| Formula | Case | Method | Remark | Result |
|---|---|---|---|---|
| H diffusion along the coincidence interface of Ru(0001) with O-terminated α-quartz SiO2(0001) | matched at 13:4 surface cells, rotated by 13.9°, SiO2 strained by -0.9% and -0.9% | DFT (PBEsol) | the same calculation in r2SCAN missed its lab check; an idealized interface; metastable, as the host can rebuild around the defect; some host atoms leave their sites in the lowest form | activation energy including any defect formation (along [2-1-10]) 1.47 eV; activation energy including any defect formation (along [01-10]) 1.47 eV; activation energy in the easiest direction minus the bulk's 0.88 eV; activation energy in the easiest direction minus the bulk's, plus the segregation energy -0.34 eV |
| Se diffusion within the Σ5 symmetric tilt grain boundary with (210) boundary plane and [001] tilt axis in fcc Ag | - | DFT (r2SCAN) | this method missed its lab check | activation energy including any defect formation (along [001]) 0.77 eV |
| magnesium grain boundary diffusion in fcc aluminum at the Σ9 (221)[1$\bar{1}$0] symmetric tilt GB | - | RPBE | the same calculation in r2SCAN missed its lab check; may depend on the cell's width | activation energy including any defect formation (along [1-10]) 0.65 eV; activation energy in the easiest direction minus the bulk's -0.53 eV; activation energy in the easiest direction minus the bulk's, plus the segregation energy -0.68 eV |
| Al diffusion along the Ir(111)/N-terminated TiN(111) coincidence interface | surface cell ratio 16:13, misorientation 13.9°, ε1 = 0.8% and ε2 = 0.8% in TiN | DFT (r2SCAN) | this method missed its lab check; an idealized interface | activation energy including any defect formation (along [-101]) 1.68 eV; activation energy including any defect formation (along [1-21]) 1.68 eV; activation energy in the easiest direction minus the bulk's -2.43 eV; activation energy in the easiest direction minus the bulk's, plus the segregation energy -3.23 eV |